1. tetragonal intermetallic NiAgAl₄ (P4/mmm): DFT-PBEsol bulk elastic modulus 103 GPa
2. orthorhombic Na₂HgBrCl₃ (Amm2): PET-OMAD-S+D3(BJ) (machine-learned potential) formation energy per atom -1.4 eV atom⁻¹